At the HSE06 (partly with r2SCAN force constants) + T-matrix and Boltzmann transport level, a Ta dopant on an Al site in alpha-Al2O3 (neutral defect with 2 unpaired electrons, concentration 1 × 10²⁰ cm⁻³) (remark: the same calculation in r2SCAN missed its lab check; leaves out scattering by the defect's spin or reorientation; the force constants are rough) shows a mean phonon-defect scattering rate τ⁻¹ at 2 THz from the mass perturbation V_M alone of 4.2 ns⁻¹, a mean phonon-defect scattering rate τ⁻¹ at 3 THz from the mass perturbation V_M alone of 67 ns⁻¹, a mean phonon-defect scattering rate τ⁻¹ at 4 THz from the mass perturbation V_M alone of 550 ns⁻¹, a mean phonon-defect scattering rate τ⁻¹ at 6 THz from the mass perturbation V_M alone of 84 ns⁻¹, a mean phonon-defect scattering rate τ⁻¹ at 8 THz from the mass perturbation V_M alone of 69 ns⁻¹ and a mean phonon-defect scattering rate τ⁻¹ at 12 THz from the mass perturbation V_M alone of 42 ns⁻¹.

At the HSE06 (partly with r2SCAN force constants) + T-matrix and Boltzmann transport level, a H dopant on a Se site in sphalerite ZnSe (defect charge +1, H in a relaxed off-site position, scattering by free carriers excluded, 1e20 defects per cm³) (remark: the same calculation in r2SCAN missed its lab check on dopants that give free carriers) shows a mean phonon-defect scattering rate τ⁻¹ at 0.5 THz from the mass perturbation V_M alone of 0.025 ns⁻¹, a mean phonon-defect scattering rate τ⁻¹ at 1 THz from the mass perturbation V_M alone of 0.42 ns⁻¹, a mean phonon-defect scattering rate τ⁻¹ at 1.5 THz from the mass perturbation V_M alone of 2.2 ns⁻¹, a mean phonon-defect scattering rate τ⁻¹ at 2 THz from the mass perturbation V_M alone of 9.4 ns⁻¹ and a mean phonon-defect scattering rate τ⁻¹ at 3 THz from the mass perturbation V_M alone of 36 ns⁻¹.